[optB88-vdW] GaAlP2 (P-4m2): mean electron effective mass = 0.19 electron masses